Q: What does r²SCAN on HSE06 geometries give for Ge on La's site next to Y on La's site in hexagonal La2O3 in P-3m1 (charge 0, spin 1/2, about Cs symmetry, nucleus: La with 7 O at 2.37 to 2.83 Å, 3.87 Å from the atom with the most spin, mean of 2 alike) (remark: this charge is never the stable one; the isotropic part lacks core polarization)?
A: The isotropic HFCC for lanthanum-139 is 7.04 MHz and the anisotropic HF constant b of ¹³⁹La (defined by A∥ = a + 2b) is 1.26 MHz.